Calculated properties

Compound & Symmetry & Case & Method & Remark & Electron affinity [eV] & experiment \\
\hline
tetragonal WO3 & P4/ncc & (100) face, 13.4 Å thick film & DFT-PBE & - & 7.56 & WO3 (P21/c): electron affinity = 6.4 eV \\
tetragonal HfO2 & - & (100) face, 9.0 Å thick film & vdW-DF-cx & - & 1.85 & HfO2 (phase not stated): electron affinity = 2.5 eV \\
GeBi2Te4 & R-3m & sheet, 2 layers & r2SCAN+rVV10 & - & 4.22 & - \\
HfSe2 & P63/mmc & sheet, 4 layers & PBE+D3(BJ) & - & 5.64 & - \\
monoclinic BiSb3Se3Te3 & Cm & freestanding sheet, 1-layer & RPBE+D3 & doubtful & 4.13 & - \\
CuPt-ordered InAlP2 & R3m & (11-20) face, 6.0 Å thick film & PBE+D3(BJ) & - & 4.85 & - \\
rhombohedral PbCdSeTe & R3m & (11-20) face, 6.4 Å thick film & DFT-HSE06 & - & 3.08 & - \\
hexagonal AgCl & P63mc & (10-10) face, 14.6 Å thick film & DFT-PBEsol & - & 4.96 & AgCl (Fm-3m): electron affinity = 3 eV \\
rhombohedral BiSbTe3 & R3m & freestanding sheet, 1-layer & r2SCAN+rVV10 & doubtful & 4.33 & - \\
ZrTiO4 & I41/a & (001) surface, 5.2 Å film & DFT (LDA) & - & 4.30 & - \\
4H-Ge & - & (0001) face, H-terminated 20.0 Å slab & DFT-r2SCAN & - & 3.95 & - \\
Li4AuCuSb2 & R3m & (11-20) surface, 4.5 Å film & DFT (LDA) & - & 2.91 & - \\
hydrophilite (CaCl2) & - & (010) face, 6.5 Å thick film & r2SCAN+D3(BJ) & - & 2.07 & - \\
tetragonal Ge2CO2 & I-4m2 & freestanding sheet, 5 layers thick & r2SCAN+D3(BJ) & - & 5.72 & - \\
orthorhombic ScGaO3 & Pnma & (001) face, 10.0 Å thick film & DFT-PBEsol & - & 3.57 & - \\
Ga3P2As & Imm2 & (010) surface, 17.8 Å film & RPBE & - & 3.96 & - \\
rhombohedral PbCdTe2 & R3m & freestanding sheet, 3 layers thick & vdW-DF-cx & doubtful & 4.70 & - \\
hexagonal PbCdSSe & P63mc & (10-10) face, 3.6 Å thick film & DFT-r2SCAN & - & 3.57 & - \\
ZrSn3Se8 & P-3m1 & sheet, 2 layers & LAK & - & 5.58 & - \\
tetragonal CaC2 & I4/mmm & (001) face, 15.8 Å thick film & DFT-r2SCAN & - & 4.46 & - \\
PbO & - & Al_{Pb} defect in a sheet, x_Al = 25% & PBE+D3(BJ) & doubtful & 2.08 & - \\
w-InN & - & (10-10) face, 9.2 Å thick film & DFT-PBE & - & 4.54 & InN (P63mc): electron affinity = 5.8 eV (approximate value) \\
chalcopyrite CuInS2 & - & (110) face, 7.9 Å thick film & DFT-PBE & - & 4.44 & CuInS2 (chalcopyrite, I-42d): electron affinity = 4.04 eV \\
lonsdaleite-type Sn & - & (0001) face, H-terminated 15.2 Å slab & DFT-PBEsol & - & 4.39 & - \\
monoclinic CdBiS2Br & C2/m & (010) face, 4.0 Å thick film & HSE06@PBE & - & 3.66 & - \\
BiSbSeTe2 & Cm & (010) surface, 6.4 Å film & DFT-PBEsol & - & 4.41 & - \\
trigonal SnGe2 & P-3m1 & (11-20) face, H-terminated 6.4 Å slab & DFT (LDA) & - & 3.60 & - \\
InGaN2 & Pmc21 & (010) surface, 5.8 Å film & DFT-PBE & - & 3.96 & - \\
monoclinic HfZrO4 & P21 & (001) face, 15.7 Å thick film & DFT-PBE & - & 1.43 & - \\
hexagonal PbBr2 & P63mc & freestanding sheet, 2 layers thick & DFT-PBEsol & - & 4.07 & - \\
YF3 & P-3m1 & (10-10) surface, 17.0 Å film & DFT-PBE & - & 1.58 & - \\
RbLi2H3 & P-3m1 & (11-20) surface, 5.0 Å film & DFT-HSE06 & doubtful: the cells may differ in a second way, such as a distortion that only some of them made, so their differences needn't come from the stated change & 0.95 & - \\